DFT results

- hexagonal diamond Si [P63/mmc]: r2SCAN shifted to the HSE06 gap long-wavelength refractive index 3.35, electronic dielectric constant 11.2, n(589 nm) 3.78, birefringence Δn at long wavelengths 0.109, birefringence at 589 nm 0.203, energy at which direct absorption first reaches 1 per micrometre 2.60 eV [experiment: Si (Fd-3m): refractive index = 3.42 (infrared), electronic permittivity = 12 (rounded value)]
- Ca5As4P4 [#12]: r2SCAN shifted to the HSE06 gap long-wavelength refractive index 2.97, electronic dielectric constant 8.81, n(589 nm) 3.57, birefringence Δn at long wavelengths 0.181, birefringence at 589 nm 0.269, energy at which direct absorption first reaches 1 per micrometre 2.11 eV
- CaB2O4 [#173]: r2SCAN shifted to the HSE06 gap long-wavelength refractive index 1.70, electronic dielectric constant 2.90, n(589 nm) 1.72, birefringence Δn at long wavelengths 0.012, birefringence at 589 nm 0.013, Abbe no. 88
- Na2BaFeV2O8 [C2/m]: r2SCAN+U shifted to the HSE06 gap long-wavelength refractive index 2.02, electronic dielectric constant 4.08, n(589 nm) 2.13, birefringence Δn at long wavelengths 0.042, birefringence at 589 nm 0.074, energy at which direct absorption first reaches 1 per micrometre 2.59 eV
- Cs6Te2Se [#71]: r2SCAN+rVV10 shifted to the HSE06 gap long-wavelength refractive index 1.90, electronic dielectric constant 3.63, n(589 nm) 2.02, birefringence Δn at long wavelengths 0.003, birefringence at 589 nm 0.003, energy at which direct absorption first reaches 1 per micrometre 3.13 eV
- CsK2MgF5 [#71]: r2SCAN shifted to the HSE06 gap long-wavelength refractive index 1.44, electronic dielectric constant 2.09, n(589 nm) 1.45, birefringence Δn at long wavelengths 0.006, birefringence at 589 nm 0.006, Abbe no. 98
- Na2Ca3HfO6 [#12]: r2SCAN shifted to the HSE06 gap long-wavelength refractive index 1.82, electronic dielectric constant 3.33, n(589 nm) 1.85, birefringence Δn at long wavelengths 0.027, birefringence at 589 nm 0.030, Abbe no. 43
- Fr2AgBi [#63]: r2SCAN shifted to the HSE06 gap + SOC long-wavelength refractive index 2.92, electronic dielectric constant 8.50, n(589 nm) 3.51, birefringence Δn at long wavelengths 0.386, birefringence at 589 nm 1.317, energy at which direct absorption first reaches 1 per micrometre 1.24 eV
- Tl2U3SbO12 [#12]: r2SCAN+U shifted to the HSE06 gap long-wavelength refractive index 2.00, electronic dielectric constant 4.01, n(589 nm) 2.06, birefringence Δn at long wavelengths 0.023, birefringence at 589 nm 0.026, Abbe no. 23
- NaMgScBr6 [#163]: r2SCAN+rVV10 shifted to the HSE06 gap long-wavelength refractive index 1.86, electronic dielectric constant 3.45, n(589 nm) 1.91, birefringence Δn at long wavelengths 0.019, birefringence at 589 nm 0.021, Abbe no. 25
- Sr4PSe2Cl [#139]: r2SCAN+rVV10 shifted to the HSE06 gap long-wavelength refractive index 2.25, electronic dielectric constant 5.05, n(589 nm) 2.53, birefringence Δn at long wavelengths 0.035, birefringence at 589 nm 0.203, energy at which direct absorption first reaches 1 per micrometre 2.08 eV
- Hg3O2Cl2 [P21/c]: r2SCAN shifted to the HSE06 gap long-wavelength refractive index 2.28, electronic dielectric constant 5.21, n(589 nm) 2.48, birefringence Δn at long wavelengths 0.080, birefringence at 589 nm 0.048, energy at which direct absorption first reaches 1 per micrometre 1.84 eV
- orthorhombic Bi2SiO5 [#36]: r2SCAN shifted to the HSE06 gap long-wavelength refractive index 2.11, electronic dielectric constant 4.45, n(589 nm) 2.16, birefringence Δn at long wavelengths 0.068, birefringence at 589 nm 0.075, Abbe no. 29
- (NH3OH)Cl [#14]: r2SCAN+rVV10 shifted to the HSE06 gap long-wavelength refractive index 1.65, electronic dielectric constant 2.72, n(589 nm) 1.67, birefringence Δn at long wavelengths 0.048, birefringence at 589 nm 0.049, Abbe no. 56
- Ca3TeO6 [#146]: r2SCAN shifted to the HSE06 gap long-wavelength refractive index 1.81, electronic dielectric constant 3.26, n(589 nm) 1.83, birefringence Δn at long wavelengths 0.021, birefringence at 589 nm 0.022, Abbe no. 48
- NaAg2HfF8 [#10]: r2SCAN+rVV10 shifted to the HSE06 gap long-wavelength refractive index 1.97, electronic dielectric constant 3.86, n(589 nm) 1.34, birefringence Δn at long wavelengths 1.065, birefringence at 589 nm 0.823, energy at which direct absorption first reaches 1 per micrometre 1.18 eV
- Bi6MgO4(AsO4)4 [#2]: r2SCAN shifted to the HSE06 gap long-wavelength refractive index 2.06, electronic dielectric constant 4.23, n(589 nm) 2.11, birefringence Δn at long wavelengths 0.041, birefringence at 589 nm 0.046, Abbe no. 28
- Cs2LiNd(BO3)2 [#57]: r2SCAN shifted to the HSE06 gap long-wavelength refractive index 1.72, electronic dielectric constant 2.96, n(589 nm) 1.74, birefringence Δn at long wavelengths 0.017, birefringence at 589 nm 0.017, Abbe no. 55
- MgTe [#176]: r2SCAN+rVV10 shifted to the HSE06 gap long-wavelength refractive index 2.10, electronic dielectric constant 4.40, n(589 nm) 2.21, birefringence Δn at long wavelengths 0.025, birefringence at 589 nm 0.030, Abbe no. 13
- RaMn2Sb2 [#139]: r2SCAN+rVV10 shifted to the HSE06 gap long-wavelength refractive index 3.41, electronic dielectric constant 11.7, n(589 nm) 4.05, birefringence Δn at long wavelengths 0.075, birefringence at 589 nm 0.735, energy at which direct absorption first reaches 1 per micrometre 1.25 eV
- quadruple perovskite DyCu3Fe4O12 [Im-3]: r2SCAN+U shifted to the HSE06 gap (remark: 4f levels left out) long-wavelength refractive index 2.83, electronic dielectric constant 8.03, n(589 nm) 4.08, energy at which direct absorption first reaches 1 per micrometre 2.06 eV, theoretical absorption edge offset above E_g 0.00 eV, energy at which direct absorption first reaches 10 per micrometre 2.19 eV
- Ac2MgSnO6 [#14]: r2SCAN shifted to the HSE06 gap long-wavelength refractive index 1.98, electronic dielectric constant 3.92, n(589 nm) 2.01, birefringence Δn at long wavelengths 0.018, birefringence at 589 nm 0.019, Abbe no. 48
- Li2AcReN4 [#31]: r2SCAN shifted to the HSE06 gap long-wavelength refractive index 2.45, electronic dielectric constant 5.99, n(589 nm) 2.58, birefringence Δn at long wavelengths 0.061, birefringence at 589 nm 0.079, Abbe no. 15
- C16H16N2 [Cc]: r2SCAN+rVV10 shifted to the HSE06 gap long-wavelength refractive index 1.81, electronic dielectric constant 3.27, n(589 nm) 1.87, birefringence Δn at long wavelengths 0.195, birefringence at 589 nm 0.245, Abbe no. 17